{"formula": "C30H20OS", "sg": "P-1", "xc": "rVV10", "calculated smallest direct gap [eV]": 1.396}
{"formula": "Se2 Si1", "sg": "P-3m1", "case": "-1% uniaxial strain along [11-20]", "xc": "rev-vdW-DF2", "calculated smallest direct gap [eV]": 1.063}
{"formula": "O6 Pb3 Se1", "sg": "R-3", "xc": "HSE06", "calculated smallest direct gap [eV]": 3.220, "hole mass (harmonic mean over directions) [m_e]": 0.908}
{"formula": "C4 Cl6 Ge2 O4 Ru1", "sg": "P21/c", "case": "at 2 GPa", "xc": "rVV10", "calculated smallest direct gap [eV]": 2.920}